r2SCAN+D4 run on Cu3Al (P3m1), (11-20) surface, 5.3 Å film finished: surface energy γ = 1.78 J/m^2
PET-OMat-S (machine-learned potential) run on Al₂AsSb (P3m1), V_As⁰ defect (site 2 of 2), 32 atoms per supercell, pure elements as reference finished: ΔEf = 3.74 eV
r²SCAN run on BeAl2Te4 (I-4), neutral Al vacancy (site 2 of 2), 35-atom cell, from the pure elements finished: ΔEf = 2.79 eV
MACE-MPA-0 (machine-learned potential) run on V2Ga3Si (Fdd2) finished: Debye temperature from elastic constants = 385.9 K
GGA-PBEsol run on Ga₄Pd₃IrLa₂ (P-4m2), Pdᵢ⁰ defect, 30-atom supercell finished: DOS within ~0.4 eV of EF = 0.571 states/eV per atom
HSE run on MoSnSe₄ (Cm), free-standing 2D crystal, 4L finished: theoretical electronic band gap = 0.00 eV
HSE run on (11-20) SmNaTe₂ surface (R-3m), slab thickness = 4.5 Å (remark: doubtful: it includes the strain energy of another functional's geometry) finished: surface energy γ = 0.44 J/m^2
r²SCAN run on (10-11) CrMgO₃ surface (R-3), slab thickness = 8.2 Å finished: electron affinity (EA) = 4.42 eV
rVV10 run on SnTeS₄ (Pmn2₁), free-standing 2D crystal, 3L finished: E_vac − E_VBM = 6.16 eV
r2SCAN+rVV10+SOC run on Al₆Cu₆Ti (C2/m), Ge_Al defect (site 2 of 3), site fraction 1/12 (remark: doubtful: it includes the strain energy of another functional's geometry) finished: substitution energy E_sub = 0.72 eV
PBEsol+DMFT run on MoV₂TiN₄ (P3m1) finished: maximum long-time d-shell magnetic moment in the paramagnetic phase = 0.279 μB, max. instantaneous d moment = 1.784 μB
GGA-PBEsol run on NiPtIrHf (Pmmm), Ga_Pt defect, site fraction 1/8 finished: DOS within ~0.4 eV of EF = 0.544 states/eV per atom, total magnetic moment per cell = 0.000 μB, max. atomic spin moment ms = 0.000 μB
GGA-PBEsol run on (101) Cu₂Ag surface (I4/mmm), slab thickness = 10.6 Å finished: vacuum work function = 4.54 eV
HSE03 run on (100) Ga₂Mg₃Ba surface (C2/m), slab thickness = 7.7 Å finished: DOS within ~0.2 eV of EF = 0.518 states/eV per atom
HSE run on Cu₄Te₂S (P2₁/m), V_Cu⁰ defect (site 2 of 3), 28-atom supercell finished: DOS within ~0.4 eV of EF = 0.383 states/eV per atom
DFT-LDA run on Y₂C₂Se (P-1), O_C defect (site 2 of 2), site fraction 1/12 (remark: doubtful: it includes the strain energy of another functional's geometry) finished: substitution energy E_sub = -3.93 eV